Computed values

When Ge–H cleavage of Ge(GeH₃)₂F-H by HF₂⁻ (germanium cluster model, aqueous) (with 3 extra explicit water molecules and 1 M etchant, via an associative route) is calculated with PBE0-D3(BJ)/SMD//B3LYP-D4 (remark: this method missed its lab check; ωB97M-V's barriers for Ge and SiGe are far above those from measured etch rates), the Gibbs energy of activation at 25 °C taken as the largest increase from the reactants or any preceding minimum is 117.8 kJ/mol and the log10(k_Eyring/s⁻¹) per bond at 25 °C with 1 mol/L etchant is -7.8.
When the third transition state in the aqueous cleavage of the Y-O bond of Y(OH)F(H2O)-OY(OH)2(H2O) (a cluster model of Y2O3) by HF (3 further explicit waters, etchant at 1 mol/L, a path on which the metal first binds the new group; at this point: Y-O breaks) is calculated with B3LYP-D4/C-PCM, the distance between the central Y and the leaving O is 2.877 Å and the absolute value of the imaginary frequency is 105 cm⁻¹.
When the aqueous equilibrium [Ru(NH3)3(H2O)3]²⁺ ⇌ [Ru(NH3)3(OH)(H2O)2]⁺ + H⁺ is calculated with DLPNO-CCSD(T)/CBS//B3LYP-D4 plus ωB97M-V/SMD solvation with no outer waters and a literature proton hydration energy (remark: the same calculation in ωB97M-V/SMD missed its lab check; the method's mean absolute error on like measurements is 4.4 log units), the negative base-10 logarithm of the acid dissociation constant at 25 °C is 15.1.
When a freestanding 1.15-nm-thick (111)-oriented thin film of aluminum (space group No. 225) (5-atomic-layer slab, ordered H adsorption on the top side at a coverage of 7.3 × 10¹⁴ atoms/cm², conduction along [101̄] at 300 K) is calculated with RPBE on rescaled r2SCAN geometries (remark: not checked against measurements), the G_ball/W (ΔEF = -0.2 eV) is 14.5 G₀/nm, the G_ball/W (ΔEF = -0.1 eV) is 14.6 G₀/nm, the G_ball/W (ΔEF = +0.1 eV) is 15.5 G₀/nm and the G_ball/W (ΔEF = +0.2 eV) is 15.4 G₀/nm.
When an H atom (of a hydroxyl; nearest O at 0.985 and 1.71 Å; its O has Zn at 1.98 Å (which has 4 O), In at 2.06 Å (5 O)) at interstitial H (charge +1; as a hydroxyl; nearest metals Zn at 2.3 Å, Ga at 2.5 Å, Zn at 2.5 Å, In at 2.6 Å and Zn at 2.9 Å) in a-InGaZnO (In:Ga:Zn = 1:1:4) is calculated with LAK on r2SCAN geometries (remark: such values missed their lab check, which had only other elements; a learned potential made the glass; includes a lasting rearrangement of the glass), the ²H quadrupole coupling C_Q (eQV_zz/h) is 0.223 MHz and the η (EFG) is 0.07.
We ran r2SCAN+rVV10 on Gd,Si-codoped polar orthorhombic (Pca2_1) HfO₂ with Gd on 6.25% and Si on 3.12% of the cation sites and compensating vacancies on 1.56% of the O sites (zero external stress, single Hf₂₉Gd₂SiO₆₃ SQS cell, concerted ferroelectric switching by O migration across the cation layers via Pbcm) and found that its mean anion displacement relative to the cations is 0.741 Å and its path-averaged Z* per anion is -2.03 e.
We ran HSE06 at r2SCAN's lattice on C on O's site in HfZrO4 (space group Pc) (polar orthorhombic phase, Hf and Zr in alternate (001) planes, charge -2, at a 4-fold site of O, C1 symmetry, local vibrational mode: the only one) (remark: its lab check passed, but had no case like this) and found that its ν_harm is 849 cm⁻¹.
When the protolytic elimination of HN(CH₃)₂ from SiH₃N(CH₃)₂ + HCl to form SiH₃Cl in the gas phase is calculated with ωB97X-D3(BJ), the entropy change of the reaction at 298 K and 1 bar is 8.3 J/(mol K) and the ΣZPE(products) − ΣZPE(reactants) is 12.2 kJ/mol.
We ran DFT-LDA on rutile-type TiO₂ ((110) film strained 25% of the way to the lattice of RhO2, space group Cmmm, the ideal rutile cell's axes a ≤ b, single domain at 0 K and fixed strain) (remark: the same calculation in r2SCAN+rVV10 missed its lab check; undoped rutile TiO2 comes out much too soft) and found that its lowest principal static dielectric constant is 196, its intermediate principal static relative permittivity is 274 and its maximum static dielectric eigenvalue ε_max is 560.
We ran PBE0-D3(BJ)//ωB97X-D3(BJ) on gaseous Mo(CO)(NO) (name: carbonyl(nitrosyl)molybdenum) (remark: not checked against measurements; the double hybrid and the other functionals disagree; not a one-electron transition, so may not be a spectrum's first strong band) and found that its vertical detachment energy (VDE) of the anion is 1.24 eV.
We ran HSE06-D3(BJ)//r2SCAN+rVV10 on an inhibitor layer of (dimethylamino)trimethylsilane (bound by SiMe3(NMe2) + H* → SiC3H9* + C2H7N) on Ge(100)-(2×1) with H-Ge-Ge-H surface dimers (one H per dimer atom) (supercell area of 1.28 nm²) (remark: r2SCAN+rVV10 missed its lab check on layers' densities and losses; this layer may not form) and found that its ΔE per molecule added, θ = 0 → 0.8 nm⁻² is -0.35 eV, its ΔE per molecule added, θ = 0.8 → 1.6 nm⁻² is -0.38 eV and its ΔE per molecule added, θ = 1.6 → 2.3 nm⁻² is -0.04 eV.
We ran transition-state theory on ωB97M(2)//PBE0-D3(BJ) on the gas-phase reaction NiCp2 + HF → NiCpF + CpH (remark: not checked against measurements; far from the other functionals; the barrier from the reactants' complex may be much higher) and found that its log10 of the pseudo-first-order rate constant in s⁻¹ at 100 Pa of co-reactant and 200 °C is -7.6, its log10 of the pseudo-first-order rate constant in s⁻¹ at 100 Pa of co-reactant and 300 °C is -5.6 and its log10 of the pseudo-first-order rate constant in s⁻¹ at 100 Pa of co-reactant and 400 °C is -4.2.